First-principles data

| crystal | symmetry | system | functional | remark | result |
|---|---|---|---|---|---|
| gas-phase abstraction Ir(EtCp)(CO)2 + H → Ir(cyclo[C(CH2CH2)CHCHCHCH])(CO)2 + H2 | - | - | ωB97M-V//ωB97X-D3(BJ) | - | quantum tunnelling correction factor at 100 °C from the Eckart model for the highest transition state 3.9; quantum tunnelling correction factor at 200 °C from the Eckart model for the highest transition state 2.3; quantum tunnelling correction factor at 300 °C from the Eckart model for the highest transition state 1.7; quantum tunnelling correction factor at 400 °C from the Eckart model for the highest transition state 1.5 |
| baddeleyite-type hafnium oxide | - | Ta-N pair (Ta_Hf–N_O), ground-state structure at each charge state q | DD-r2SCAN | the pair may not be bound; not checked against measurements | defect relaxation volume in charge state +3 at E_F = E_VBM -0.7 Å³; V_rel (q = +3, E_F = CBM) 3.1 Å³ |
| reaction RuCl* → Ru* + Cl* on Ru/Si-terminated CsCl-type RuSi(110) precovered with 14.4 Si per nm² | - | cell cross-section 0.97 nm^2 | RPBE//rev-vdW-DF2 | an adsorbed state may be short-lived; the surface itself rearranges | energy barrier for the surface reaction from the adsorbed initial state 0.01 eV |
| amorphous Ta₂O₅ with 4.7 OH groups/nm² | - | surface O atom (bonded to 2 Ta, and to Hf of the adsorbate; 1.9 Å below the adsorbate-free surface's top heavy atom) beside the adsorbed product of the step O-H* + O-Hf(NMe2)3* → (O)2Hf(NMe2)2* + HNMe2 (earlier: Hf(NMe2)4 binds at O-H and loses NMe2 as HNMe2), surface concentration Γ = 0.79 nm⁻² | HSE06 ΔSCF on r2SCAN+rVV10 geometries | its lab check passed, but had no case like this; one small patch, and a learned potential made the glass; the surface is metastable, as it has a lower form; the product may have lower forms | O 1s core-level binding energy (CLBE, from the surface's pre-adsorption vacuum level, aligned to one measured peak) 535.30 eV; binding energy offset of the oxygen 1s photoemission peak from the substrate's own peak -0.02 eV |
| non-crystalline SiOCN with 11 atom % H (represented by Si₄₀O₄₀N₁₈C₁₀H₁₄) | - | reaction Si-N + HBr → Si-Br + H-N of one molecule with one Si-N bond, minimum over the sampled bonds of this type | rev-vdW-DF2 on r2SCAN+rVV10 geometries | barely checked against measurements; the glass is a bond-switching model; probably about 0.2 eV too low, to judge by coupled cluster on molecules; the attacked bond doesn't fully break | barrier height ΔE‡ relative to the infinitely separated molecule and glass 0.11 eV |
| hexagonal lanthanum oxide | P3̄m1, no. 164 | Bi on the La site, total spin moment of 1 μB in the -1 charge state and 0 μB in the -2 charge state | DD-r2SCAN | one charge is never the lowest (negative U); the same atoms are lower as another defect; such values missed their lab check | vertical transition energy for radiative electron capture, initial charge state -1 0.56 eV; vertical photoionisation energy for electron release from charge state -2 2.99 eV |
| a-InZnO (In:Zn = 1:5) | - | O atom (bonded to 4 Zn; 3.57 Å from the defect) at an O vacancy (charge +2; the missing O was bonded to 1 In and 2 Zn; nearest metals In at 2.1 Å, Zn at 2.3 Å, Zn at 2.4 Å, Zn at 3.1 Å and Zn at 3.1 Å) | LAK on r2SCAN geometries | such values missed their lab check; a learned potential made the glass | ¹⁷O QCC (C_Q) -2.43 MHz |
| diffusion of the interstitial B along the Σ5 (210)[001] symmetric tilt grain boundary in fluorite NiSi2 | - | - | r2SCAN meta-GGA | not checked against measurements; a path might leave an antisite behind; some host atoms leave their sites in the lowest form | excess migration barrier over bulk for the easiest direction 1.69 eV; migration barrier in the easiest direction minus the bulk's, plus the segregation energy -1.87 eV |
| TiCpCl3 adsorbed on Si-terminated C54-TiSi2(111) precovered with 8.8 Si per nm² | - | cell cross-section 1.36 nm^2 | optB88-vdW//rev-vdW-DF2 | the same calculation in rev-vdW-DF2 missed its lab check on clean surfaces | adsorption energy (negative values indicate binding) -0.73 eV; adsorption energy difference from the bare surface (positive if weaker) -0.01 eV |
| dimerized Si₀.₅Ge₀.₅(100)-(2×1) with all dimer atoms singly capped by hydrogen | - | etch step (*Ge)(*Si)(*SiH)GeH + HCl(g) → (*Ge)(*Si)GeHCl + *SiH2 (HCl breaking the Ge-Si dimer bond), at the Ge initially bonded to H (1.54 Å), Si (2.40 Å), Si (2.46 Å) and Ge (2.44 Å), breaking its 2.46 Å bond, 1.22 nm² cell | transition-state theory on HSE06-D3(BJ)//r2SCAN+rVV10 | r2SCAN+rVV10 missed its lab check on barriers; a lower path may exist; one random arrangement of the alloy | log₁₀ of the barrier-crossing rate (s⁻¹ per free site) from the gas phase at 25 °C and 1 Torr -19.0; log₁₀ of the barrier-crossing rate (s⁻¹ per free site) from the gas phase at 250 °C and 1 Torr -9.5; log₁₀ of the barrier-crossing rate (s⁻¹ per free site) from the gas phase at 600 °C and 1 Torr -4.3; base-10 logarithm of the first-order rate constant in s⁻¹ for reaction of the adsorbed reactant at 25 °C -13.9; base-10 logarithm of the first-order rate constant in s⁻¹ for reaction of the adsorbed reactant at 250 °C -2.8 |
| reaction Ni(tmeda)Cl2* → Ni(tmeda)Cl* + Cl* on Al/Ni-terminated NiAl(110) precovered with 3.0 CH3CH(CH2)CH3 per nm² | - | 1.64 nm² cell, tmeda: tetramethylethylenediamine | harmonic transition-state theory on optB88-vdW//rev-vdW-DF2 | the same calculation in rev-vdW-DF2 missed its lab check on clean surfaces' barriers; the barrier may be far too high, as the path may not begin at the reactant's lowest pose; may be too fast, as any rise to the separated fragments isn't counted | log10 of the rate constant of the forward reaction in s⁻¹ at 200 °C 6.2; log10 of the rate constant of the forward reaction in s⁻¹ at 300 °C 7.3; log10 of the rate constant of the forward reaction in s⁻¹ at 400 °C 8.0 |
| a-GaZnO (Ga:Zn = 1:1) | - | Ga atom (bonded to 4 O; 2.84 Å from the defect) at interstitial H (charge -1; as H on metal; nearest metals Zn at 1.6 Å, Zn at 1.8 Å, Ga at 2.8 Å, Zn at 2.9 Å and Zn at 2.9 Å) | LAK on r2SCAN geometries | such values missed their lab check; a learned potential made the glass; usually not the lowest form at this charge | NQCC C_Q for Ga-71 17.9 MHz |